Compound & Symmetry & Case & Theory & Remark & Result \\
\hline
Zr₃N & R-3c & neutral B interstitial defect, 32-atom supercell & MS0 & - & density of electronic states g(E) within roughly 0.4 eV on either side of the Fermi level 0.709 states/eV per atom \\
Pt₇Ni₅ & P2/m & neutral Pt-site vacancy (next to 5 Ni and 7 Pt), 24-atom supercell & r2SCAN+rVV10 & - & density of electronic states g(E) within roughly 0.4 eV on either side of the Fermi level 0.976 states/eV per atom; DOS spin polarization near E_F -49.88 %; net magnetic moment of the simulation cell (spin only) 13.74 Bohr magnetons; largest atomic spin magnetic moment 1.054 Bohr magnetons \\
ZrCu₇Al₅ & C2 & - & LAK & - & density of electronic states g(E) within roughly 0.4 eV on either side of the Fermi level 0.267 states/eV per atom \\
NbWS₃Se & P3m1 & - & GFN1-xTB (tight binding) & doubtful: it relaxed to a cell whose proportions differ from the given one's by over 8% & density of electronic states g(E) within roughly 0.4 eV on either side of the Fermi level 0.532 states/eV per atom \\
Ir₂CuZn₅ & I4/mmm & - & WC & doubtful & density of electronic states g(E) within roughly 0.4 eV on either side of the Fermi level 0.349 states/eV per atom \\
Ag₈Sn₃ & C2/m & Ga-on-Sn substitution (next to 11 Ag and 1 Sn), sublattice concentration 1/9 & vdW-DF & - & density of electronic states g(E) within roughly 0.4 eV on either side of the Fermi level 0.294 states/eV per atom \\
RuIr₆Ni & P4/mmm & - & r2SCAN meta-GGA & - & density of electronic states g(E) within roughly 0.4 eV on either side of the Fermi level 1.008 states/eV per atom \\
Fe₂Ni₇ & P-62m & - & r2SCAN meta-GGA & - & density of electronic states g(E) within roughly 0.4 eV on either side of the Fermi level 0.862 states/eV per atom; DOS spin polarization near E_F -65.47 %; largest atomic spin magnetic moment 3.012 Bohr magnetons \\
Pd₈InGa₂ & Immm & - & r2SCAN+SOC & - & density of electronic states g(E) within roughly 0.4 eV on either side of the Fermi level 0.376 states/eV per atom \\
Y₅NiPb₃ & P6₃/mcm & neutral Y-on-Pb antisite, 36-atom supercell & DFT-LDA & - & density of electronic states g(E) within roughly 0.4 eV on either side of the Fermi level 0.819 states/eV per atom \\
Hf₄ZrN₄ & I4/m & W-on-Hf substitution, sublattice concentration 1/16 & HSE06 hybrid DFT & - & density of electronic states g(E) within roughly 0.4 eV on either side of the Fermi level 0.318 states/eV per atom \\
RbAgBr₃ & I4/m & neutral Ag-site vacancy (site 2 of 2), 30-atom supercell & TM & - & density of electronic states g(E) within roughly 0.4 eV on either side of the Fermi level 0.362 states/eV per atom \\
Pd₅InGe & P4/mmm & - & r2SCAN+D3(BJ)-ATM+SOC & - & density of electronic states g(E) within roughly 0.4 eV on either side of the Fermi level 0.353 states/eV per atom \\
Mo2Mn3Fe & R-3m & - & MS2 & doubtful: the average over energy may be far from the value at the Fermi level itself, and can even change the other way & density of electronic states g(E) within roughly 0.4 eV on either side of the Fermi level 1.034 states/eV per atom \\
LaVNiP2 & I-4m2 & Ca substituting for La, 1 in 5 & r2SCAN+rVV10 & - & density of electronic states g(E) within roughly 0.4 eV on either side of the Fermi level 0.426 states/eV per atom; DOS spin polarization near E_F 34.83 %; net magnetic moment of the simulation cell (spin only) 8.891 Bohr magnetons; largest atomic spin magnetic moment 1.466 Bohr magnetons \\
Fe₂CoPt₃ & P4/mmm & - & r2SCAN meta-GGA & - & density of electronic states g(E) within roughly 0.4 eV on either side of the Fermi level 0.670 states/eV per atom; DOS spin polarization near E_F -57.37 %; largest atomic spin magnetic moment 3.266 Bohr magnetons \\
ordered Ti₄Sn₀.₅Ge₀.₅N₂O & Imm2 & - & HSE06 hybrid DFT & - & density of electronic states g(E) within roughly 0.4 eV on either side of the Fermi level 0.385 states/eV per atom; mixing enthalpy with respect to P-6m2 Ti₄SnN₂O and P-6m2 Ti₄GeN₂O 4.063 meV atom⁻¹ \\
Ba₃Ta₄O₁₂ & Im-3m & - & DFT (PBEsol) & - & density of electronic states g(E) within roughly 0.4 eV on either side of the Fermi level 0.172 states/eV per atom; Voigt–Reuss–Hill shear modulus 118.0 GPa; Hill Young's modulus E_H 296.3 GPa; stiffness matrix element C11 418.9 GPa; stiffness matrix element C12 94.33 GPa; stiffness matrix element C44 95.07 GPa \\
Cu3AsS4 & P-43m & Si substituting for Cu, 1 in 12 & HSE06 hybrid DFT & doubtful: the result may owe much to the strain of another method's geometry & density of electronic states g(E) within roughly 0.4 eV on either side of the Fermi level 0.213 states/eV per atom \\
YbCu₄Cd & F-43m & neutral Yb-on-Cd antisite, 24-atom supercell & HSE06 hybrid DFT & doubtful & density of electronic states g(E) within roughly 0.4 eV on either side of the Fermi level 0.351 states/eV per atom \\
Ti₂Ru₂NiAl & P3m1 & neutral Al-site vacancy, 36-atom supercell & HSE06 hybrid DFT & - & density of electronic states g(E) within roughly 0.4 eV on either side of the Fermi level 0.484 states/eV per atom \\
Ru₃CoRh₂Al₆ & Cmmm & Pt-on-Co substitution, sublattice concentration 1/4 & SOGGA & - & density of electronic states g(E) within roughly 0.4 eV on either side of the Fermi level 0.472 states/eV per atom \\
Ag₃GeS₄ & I-42m & - & r2SCAN+D3(BJ)+SOC & - & density of electronic states g(E) within roughly 0.4 eV on either side of the Fermi level 0.530 states/eV per atom \\
Hf₄IrZn₃ & Pmmm & neutral Ir-on-Hf antisite (next to 8 Zn), 32-atom supercell & HSE06 hybrid DFT & - & density of electronic states g(E) within roughly 0.4 eV on either side of the Fermi level 0.465 states/eV per atom \\
B2 neptunium monotelluride & - & - & DFT-LDA & - & density of electronic states g(E) within roughly 0.4 eV on either side of the Fermi level 3.128 states/eV per atom; DOS spin polarization near E_F 84.57 %; largest atomic spin magnetic moment 4.025 Bohr magnetons \\
BaPtCu & P-6m2 & Au-on-Pt substitution, sublattice concentration 1/8 & r2SCAN meta-GGA & - & density of electronic states g(E) within roughly 0.4 eV on either side of the Fermi level 0.385 states/eV per atom \\
Au₁₃Cu₃ & Amm2 & neutral Au-site vacancy (site 2 of 7), 32-atom supercell & r2SCAN+SOC & - & density of electronic states g(E) within roughly 0.4 eV on either side of the Fermi level 0.273 states/eV per atom \\
CdSn₃Se₄ & P4/mmm & Ge-on-Sn substitution (site 2 of 2), sublattice concentration 1/12 & HSE06 hybrid DFT & doubtful: the cells may differ in a second way, such as a distortion that only some of them made, so their differences needn't come from the stated change & density of electronic states g(E) within roughly 0.4 eV on either side of the Fermi level 0.025 states/eV per atom \\
ZrNbTe₄ & P-3m1 & vanadium-on-Nb substitution, sublattice concentration 1/4 & HSE06 hybrid DFT & - & density of electronic states g(E) within roughly 0.4 eV on either side of the Fermi level 0.264 states/eV per atom; DOS spin polarization near E_F 0.81 %; net magnetic moment of the simulation cell (spin only) 3.099 Bohr magnetons; largest atomic spin magnetic moment 2.523 Bohr magnetons \\
Ti4Ni2P3 & Amm2 & - & mBEEF & - & density of electronic states g(E) within roughly 0.4 eV on either side of the Fermi level 0.538 states/eV per atom \\
ScZr₂P & Cmcm & B-on-P substitution, sublattice concentration 1/6 & HSE06 hybrid DFT & - & density of electronic states g(E) within roughly 0.4 eV on either side of the Fermi level 0.594 states/eV per atom \\
Hf₁₀Ge₇ & P-31m & neutral Hf-site vacancy (site 3 of 3), 34-atom supercell & BEEF-vdW & - & density of electronic states g(E) within roughly 0.4 eV on either side of the Fermi level 0.586 states/eV per atom \\